crystal & case & functional & remark & lowest-energy charge state with the Fermi level at the InP valence band edge [e] & stable charge state for the Fermi level at the InP conduction band minimum [e] \\
\hline
a P vacancy near the interface of Al2O3 on In-terminated InP(001) & 2.0 Å into the InP from interface 1, the upper cation-terminated (001) face of InP against Al2O3 & r2SCAN meta-GGA & one site in one model; shallow levels aren't counted; includes a wider rearrangement of the stack & 1 & -1 \\